Calculations on tetragonal CaAgTe₂ in P4/mmm, tetragonal with SevenNet-l3i5 (machine-learned potential) yield a formation enthalpy of -0.71 eV atom⁻¹.

With DFT-r2SCAN, we obtain for MgSnP2O8 in C2/m (+1% biaxial strain in the (010) plane) a strain energy per atom of 0.707 meV/atom and a half-trace of the in-plane stress tensor (compression negative) of 1.462 GPa.

With PBE+U, we obtain for tetragonal LiPd₂VO₄ in P4/nmm, tetragonal a net magnetization of 0.25 Bohr magnetons per atom.

Calculations on orthorhombic Ga₅AlP₄Sb₂ in Pmm2, orthorhombic with DFT-PBEsol (remark: doubtful: the gap is so narrow that the bands may be inverted) yield a hole conductivity effective mass (directional harmonic mean) of 0.236 m₀.

With DFT-r2SCAN, we obtain for tetragonal Cd₃Hg₂S₃Te₂ in I4̄m2, tetragonal (remark: doubtful: the gap is so narrow that the bands may be inverted) an effective mass of electrons of 0.04 m₀.

Calculations on orthorhombic Ta₃Ru₄Cu in Pmmm, orthorhombic (+1% [001] uniaxial strain) with DFT-PBEsol yield a cell volume per atom of 14.9 Å³ per atom.

Calculations on trigonal Fe₃Pt₂ in P3̄m1, trigonal with MACE-MPA-0 (machine-learned potential) yield an isotropic shear modulus μ (Hill approximation) of 22.65 GPa, a polycrystalline Young's modulus (Hill) of 65.04 GPa, a C11 of 216.7 GPa, a C12 of 163.2 GPa, a C13 of 112.6 GPa and a C33 of 313.0 GPa.

As measured, unstrained Ru2B3 (hexagonal, P63/mmc) has a = 2.905, c = 12.81 Å and a density of 8.32 g/cm³ (theoretical density from lattice). With DFT-r2SCAN, we obtain for hexagonal Ru₂B₃ in P6₃/mmc, hexagonal (-1% (112̄0) biaxial strain) a lattice constant a of 2.894 Å, a lattice constant c of 12.65 Å, a ρ_calc of 8.420 g/cm3, a mean NN distance of 2.039 Å, a minimum first-shell coordination distance d_min of Ru of 2.163 Å and a distance from Ru to its farthest first-shell neighbor of 2.182 Å.